DFT results

Formula & Space group & Case & Method & Ionization potential [eV] \\
\hline
CdSiSb2 & - & thin (110)-oriented layer, about 9 Å thick (on the ordered crystal's own axes) & SG4 & 4.52 \\
aragonite (calcium carbonate) & - & (001) surface plane, 15.9 Å film & MS-PBEl & 5.03 \\
Sn4HfS9Se & No. 8 & two-dimensional structure, 2 layers & LDA & 6.17 \\
LiRbCl2(100) surface & No. 63 & 6.1 Å film & GGA-PBEsol & 6.11 \\
InSeO3F & P-1 & (001) surface, 6.5 Å film & r²SCAN & 7.21 \\
rubidium aluminate(110) surface & No. 122 & 4.0 Å film & r²SCAN & 4.65 \\
InAlTe3 & Cc & (010) surface, 6.4 Å film & GGA-PBEsol & 5.20 \\
NaBa2RuO6 & - & (110) film, about 12 Å thick, with S for the outermost O & HSE & 5.09 \\
HCdOF & - & thin (010)-oriented layer, about 11 Å thick (on the ordered crystal's own axes), with Cl for the outermost F & N12-SX & 8.08 \\
InAl2PSb2 & P3m1 & (11-20) surface, 10.7 Å film & r²SCAN & 5.02 \\
ZnCsBr3(001) surface & No. 12 & 11.6 Å film & r²SCAN & 6.56 \\
orthorhombic silver indium selenide(010) surface & - & 8.5 Å film & PBEsol+D3 & 5.56 \\